| Crystal | System | Method | Mean bond length from Zr to the ligand's carboxyl O [Å] | Mean bond length from Zr to hydroxide [Å] | Mean bond length from Zr to water [Å] | Number of hydrogen bonds donated to the outer waters | Number of hydrogen bonds accepted from the outer waters |
|---|---|---|---|---|---|---|---|
| [Zr(C$_{7}$H$_{5}$O$_{2}$)(OH)$_{3}$(H$_{2}$O)$_{2}$] (solvent: water) | octahedral, singlet, ligand bound by 1 carboxyl O; ligand, in any protonation state: benzoate | B3LYP-D4/C-PCM with 12 explicit outer waters | 2.186 | 2.000 | 2.323 | 6 | 5 |